Simulation summary

[B3LYP-D4/C-PCM with no outer waters] [Ba(C3H2O4)(OH)(H2O)5]⁻(aq), distorted capped trigonal prismatic, singlet, ligand bound by 1 carboxyl O; ligand, in any protonation state: malonate: O-H bond length of the most positive H = 0.970 Å, zero-point energy = 476.3 kJ/mol, coordination number of Ba = 7
[B3LYP-D4/C-PCM with no outer waters] [TiCl2(OH)(H2O)3] in water, octahedral, doublet: O-H bond length of the most positive H = 0.972 Å, zero-point energy = 228.8 kJ/mol, coordination number of Ti = 6
[B3LYP-D4/C-PCM with no outer waters] [Ce(C3H6NO2)(H2O)6]²⁺(aq), distorted dodecahedral, doublet, ligand bound by 2 carboxyl O; ligand, in any protonation state: β-alaninate: O-H bond length of the most positive H = 0.971 Å, zero-point energy = 625.7 kJ/mol, coordination number of Ce = 8
[B3LYP-D4/C-PCM with no outer waters] [Pd(SO4)(OH)(H2O)2]⁻(aq), square planar, singlet, ligand bound by 1 sulfuryl O; ligand, in any protonation state: sulfate: O-H bond length of the most positive H = 0.973 Å, zero-point energy = 212.2 kJ/mol, coordination number of Pd = 4
[B3LYP-D4/C-PCM with no outer waters] aqueous [Y(C2H3O2)2(H2O)5]⁺ ion, tricapped trigonal prismatic, singlet, ligand bound by 4 carboxyl O; ligand, in any protonation state: acetate: O-H bond length of the most positive H = 0.971 Å, zero-point energy = 580.0 kJ/mol, coordination number of Y = 9
[B3LYP-D4/C-PCM with no outer waters] [Cd(C2H5O7P2)(H2O)4]⁻(aq), octahedral, singlet, ligand bound by 2 phosphoryl O, protonated at alcohol O and phosphoryl O; ligand, in any protonation state: 1-hydroxyethane-1,1-diphosphonate: O-H bond length of the most positive H = 0.971 Å, zero-point energy = 506.7 kJ/mol, coordination number of Cd = 6
[B3LYP-D4/C-PCM with no outer waters] [Bi(NH2OH)2(H2O)6]³⁺ in aqueous solution, distorted dodecahedral, singlet, ligand bound by 2 O on N, protonated at amine N ×2; ligand, in any protonation state: hydroxylamine: O-H bond length of the most positive H = 0.972 Å, zero-point energy = 611.0 kJ/mol, coordination number of Bi = 8
[B3LYP-D4/C-PCM with no outer waters] [Ge(C6H4O2)2(OH)(H2O)]⁻(aq), octahedral, singlet, ligand bound by 4 phenolic O; ligand, in any protonation state: catecholate: O-H bond length of the most positive H = 0.972 Å, zero-point energy = 560.2 kJ/mol, coordination number of Ge = 6